DFT results

Within r2SCAN, SrHOBr (#186) (in the unit cell of SrHOCl) is found to have a static k value of 6. Within vdW-DF2, LiNa3K2Cs2Te4 (#42) (remark: doubtful) is found to have a hole effective mass (harmonic mean over directions) of 1.010 m₀. LaAg3Si2 (Cmmm) was studied in PBEsol, where its incompressibility equals 103 GPa. Zn2HgCdS4 (#121) (in the unit cell of MgHgZn2S4) was studied in PBEsol, where its lowest optical phonon frequency at Γ (imaginary shown as negative) equals 48.00 cm^-1. Within r2SCAN, YRuCu (Imma) (remark: without LO-TO splitting) is found to have an ω_max(Γ) of 253 cm^-1. Sn3GeSi6 (#160) ([0001], [11-20] shear strain component = +1.12%) was studied in GFN1-xTB (tight binding), where its strain energy equals 0.232 meV/atom and its shearing stress (τ) equals 0.268 GPa. Within PET-OMAD-S (machine-learned potential), Os2LuSi2 (#139) is found to have a Debye temperature (elastic) of 308.1 K. Within PBEsol, Sr5Te4Se (#12) is found to have a static k value of 12.